Calculated properties

DFT (r2SCAN) run on B2 VRu, In on the vanadium site (In_{V}), substituted fraction x = 1/16 finished: a-axis length = 3.001 Å, average bond length at the dopant site (8 nearest neighbors) = 2.697 Å, ΔV_atom/V_atom = 1.527 %
hybrid DFT (HSE06) run on Ga5ScN6 in Pmm2 finished: a-axis length = 3.223 Å, length of lattice vector b = 9.728 Å, c lattice constant = 4.542 Å, theoretical density = 5.570 g/cm^3, average nearest-neighbor distance ⟨dNN⟩ = 1.959 Å, mean interatomic distance between gallium and its 4 nearest neighbouring atoms = 1.958 Å